First-principles data

Task: estimate the r²SCAN on r²SCAN+rVV10 geometries result for a freestanding Hf0.5Zr0.5O2 membrane with (-111) faces and 5 cation layers, derived from the monoclinic P21/c polymorph (alternating Hf/Zr planes, (2×1) surface cell, no adsorbates) (remark: not checked against measurements).
Answer: surface energy (mean of both faces) 1.20 J/m2, energy relative to the bulk monoclinic (P21/c) phase 328.5 meV per cation and magnitude of the difference between its faces' vacuum levels 0.00 eV